Simulation summary

Formula, System, Theory, Intrinsic atomic orbital (IAO) charge of the Mo atom [e], Intrinsic atomic orbital charge on the acetylacetonate ligand [e], IAO group charge averaged over the water ligands [e], IAO charge on the most positive H [e], Mo atomic spin density
[Mo(C₅H₇O₂)(H₂O)₄]²⁺(aq), "octahedral, quartet, ligand bound by 2 carbonyl O; ligand, in any protonation state: acetylacetonate", ωB97M-V/SMD//B3LYP-D4 with no outer waters, 1.53, -0.35, 0.20, 0.449, 2.83